First-principles data

| formula | space group | case | theory | remark | result |
|---|---|---|---|---|---|
| Cu monomer on Al(111) with a quarter of the first-layer atoms replaced by Mg | - | - | transition-state theory on r²SCAN+rVV10 | not checked against measurements; the added element's arrangement is assumed; the prefactor is assumed, and may be tenfold off | surface exchange rate per path for the adatom at 25 °C 8.9e+06 s⁻¹; surface exchange rate per path for the adatom at 100 °C 1.2e+08 s⁻¹; surface exchange rate per path for the adatom at 250 °C 2.3e+09 s⁻¹; surface exchange rate per path for the adatom at 400 °C 1.2e+10 s⁻¹ |
| amorphous 5:1:3 indium-gallium-zinc oxide | - | O atom (bonded to 3 In; 3.98 Å from the defect) at an O vacancy holding one H (charge -1; as H on metal; the missing O was bonded to 2 In, 1 Ga and 1 Zn; nearest metals Ga at 1.8 Å, In at 2.1 Å, In at 2.2 Å, Zn at 2.2 Å and In at 3.5 Å) | HSE06 on r²SCAN geometries | such values missed their lab check; a learned potential made the glass; it may ionize in a larger cell; metals trap two of the electrons, and in HSE06 such forms are almost never as stable as charge +1; the sign means little, as η is near 1 | ¹⁷O QCC (C_Q) -4.26 MHz |
| 4H-carborundum | - | magnesium substituting for silicon neighboring arsenic substituting for silicon, 4H polytype, charge +1, spin 1, on the hexagonal site of Si and the quasi-cubic site of Si, about Cs symmetry, nucleus: Si with 4 C at 1.85 to 1.88 Å, 1.85 Å from the atom with the most spin, mean of 2 alike | r²SCAN on HSE06 geometries | the isotropic part lacks core polarization | Si-29 contact hyperfine constant 13.1 MHz; anisotropic ²⁹Si hyperfine constant b (A∥ = a + 2b) -0.40 MHz |
| N-doped amorphous Ga-Zn-O (one N_O, Ga:Zn = 1:2) | - | relative to half a molecule each of N2 and O2, electron chemical potential at the CBM, O site with original nearest neighbours Ga at 1.89, 1.95 Å and Zn at 2.09, 2.15 Å | r2SCAN meta-GGA | a learned potential made the glass; not checked against measurements, and a related check on crystals missed; a single hole may be bound too weakly; one site in one model; may include the glass's own relaxation | defect formation energy, q = 0 4.11 eV |
| amorphous In-Zn mixed oxide with a molar In-to-Zn ratio of 1:5 | - | In atom (bonded to 5 O; 2.87 Å from the defect) at an O vacancy holding one H (charge +1; as H on metal; the missing O was bonded to 2 In and 2 Zn; nearest metals Zn at 2.0 Å, Zn at 2.0 Å, In at 2.2 Å, In at 2.9 Å and Zn at 3.2 Å) | r2SCAN meta-GGA | such values missed their lab check, which had only other elements; a learned potential made the glass | QCC C_Q for In-115 248 MHz; ηQ 0.24 |
| substitutionally Hf-doped MgZnO2 (Pmc21), Hf_Mg on 3.12% of the Mg sites, 6.6×10²⁰ cm⁻³ | - | long-range-ordered alloy, regularly spaced neutral dopants, constrained to the pristine r2SCAN cell, no SO coupling | TASK on r²SCAN geometries | not checked against measurements | host-core-aligned shift of the valence band maximum (VBM) with doping -0.011 eV; retained spectral weight at the valence band maximum (VBM) 91 %; projection of the VBM state onto Hf 0.0 %; CBM shift upon doping, with host-core alignment -0.168 eV; conduction-band-edge spectral weight after doping 98 %; hafnium character of the conduction band edge 1.4 % |
| Ta at the Σ5 (210)[001] symmetric tilt grain boundary in bcc W | - | one solute atom per 0.90 nm² | r2SCAN meta-GGA | this method missed its lab check | E_seg at the most favorable segregation site, relative to a substitutional site in bulk W (negative if bound) -0.34 eV |
| hafnium metal (Hf) | P63/mmc, #194 | Pd impurity | PBEsol on r²SCAN geometries | the same calculation in r2SCAN missed its lab check | equilibrium activation enthalpy of interstitial diffusion, with its most stable site as the zero of energy 2.40 eV |
| HfO2 | Pca21 | Si on Hf's site next to interstitial O, charge +1, spin 1/2, about C1 symmetry, nucleus: O with 1 O at 1.31 Å, 1 Si at 1.81 Å and 1 Hf at 2.87 Å, part of the defect and with the most spin | DD-PBE0 on HSE06 geometries | the electron may be partly the host's own | ¹⁷O isotropic hyperfine coupling constant -50.3 MHz; anisotropic ¹⁷O hyperfine coupling constant b (A∥ = a + 2b) -99.2 MHz; eQV_zz/h at the ¹⁷O nucleus 13.1 MHz; site spin magnetisation (Voronoi-cell integration) 0.547 electrons |
| amorphous InGaZnO4 quenched at 270 K/ps | - | Zn atom (bonded to 5 O; 3.38 Å from the defect) at an O vacancy holding one H (charge -1; as H on metal; the missing O was bonded to 1 In, 1 Ga and 2 Zn; nearest metals Ga at 1.7 Å, Zn at 1.9 Å, In at 2.1 Å, Zn at 2.2 Å and Zn at 3.4 Å) | LAK on r²SCAN geometries | such values missed their lab check; a learned potential made the glass; metals trap two of the electrons, and in HSE06 such forms are almost never as stable as charge +1; the sign means little, as η is near 1 | ⁶⁷Zn quadrupole coupling constant (C_Q) -16.7 MHz |
| chlorine-covered (111) surface of silicon | - | reaction SiH4(g) + Cl* → SiH3* + HCl(g) (exchange with a surface group; the two bonds swap partners) at a surface Si atom, cell area 1.15 nm² | HSE06-D3(BJ)//r²SCAN+rVV10 with a CCSD(T) cluster correction | not checked against measurements | adsorption energy prior to reaction (negative values indicate binding) -0.16 eV; ΔE_rxn (separated reactants → separated products) 0.58 eV; ΔE (separated reactants → adsorbed products, before desorption) 0.41 eV; ΔE_des (gaseous product) 0.17 eV |
| GaN(10-10) (clean surface) | - | Cl atom (bonded to Ti, and to Ga of the surface; one of 4 alike) of intact adsorbed TiCl4, coverage = 1.01/nm2 | PBEsol ΔSCF on r²SCAN+rVV10 geometries | not checked against measurements; partly dissociated, with a bond stretched by over 18% | Cl 2p3/2 binding energy shift relative to Cl bonded to Ti in gas-phase TiCl4 -2.16 eV |